Compound & Space group & Method & Maximum on-site magnetic moment [μ_B] & Magnetic polarization J [T] & Energy by which FM order is favored over the best competing order [meV per magnetic atom] \\
\hline
VCr11Si24 & F222 & r²SCANh & 0.44 & 0.00 & -2 \\